Simulation summary

HISS run on 4H-SiC in P6₃mc, No. 186, V_Si–Oᵢ center, Si(h) site, total magnetization 0 μ_B (q = 0) and 1 μ_B (q = -1) (remark: the same atoms are lower as another defect; the spin is unsure; may be a broken-symmetry spin state) finished: total mass-weighted distortion ΔQ (0/-1) = 1.62 amu^½ Å, maximum displacement of any atom between the q = 0 and q = -1 geometries = 0.33 Å
r²SCAN run on orthorhombic HfO₂ in Pca2₁, No. 29, Sr_Hf center, total magnetization (μB): 0 for q = 0, 1 for q = -1 (remark: one charge is never the lowest (negative U)) finished: total mass-weighted distortion ΔQ (0/-1) = 6.79 amu^½ Å, maximum displacement of any atom between the q = 0 and q = -1 geometries = 0.43 Å
r²SCAN run on beta-Ga2O3 in C2/m, Mg on Ga's site next to a vacancy of Ga, on the Ga site with 4 O neighbours at a mean 1.84 Å and the Ga site with 6 O neighbours at a mean 2.00 Å, net spin 1 μB at charge +1 and 2 μB at charge 0, in a metastable form at charge +1 and 0 (remark: the same atoms are lower as another defect; may be a broken-symmetry spin state; one charge is never the lowest (negative U); the pair isn't bound at some charges) finished: total mass-weighted distortion ΔQ (+1/0) = 2.30 amu^½ Å, maximum displacement of any atom between the q = +1 and q = 0 geometries = 0.15 Å
r²SCAN run on beta-Si₃N₄ in P6₃/m, No. 176, Al_Si–Si_N center, N site surrounded by 3 Si atoms averaging 1.73 Å away, m_tot(q = +3) = 1 μB, m_tot(q = +2) = 0 μB, q = +3 not in its ground-state configuration (remark: it has rearranged away from the named sites; one charge is never the lowest (negative U); one charge would lose its carrier to a band) finished: total mass-weighted distortion ΔQ (+3/+2) = 1.37 amu^½ Å, maximum displacement of any atom between the q = +3 and q = +2 geometries = 0.12 Å
HSE06 run on GaN, Be_Ga–V_Ga center, total magnetization (μB): 2 for q = 0, 3 for q = -1 (remark: the same atoms are lower as another defect; may be a broken-symmetry spin state; the spin is unsure) finished: total mass-weighted distortion ΔQ (0/-1) = 1.85 amu^½ Å, maximum displacement of any atom between the q = 0 and q = -1 geometries = 0.19 Å
HSE06 run on corundum (Al₂O₃), Moᵢ center, total magnetization (μB): 1 for q = +1, 0 for q = 0 finished: total mass-weighted distortion ΔQ (+1/0) = 0.98 amu^½ Å, maximum displacement of any atom between the q = +1 and q = 0 geometries = 0.07 Å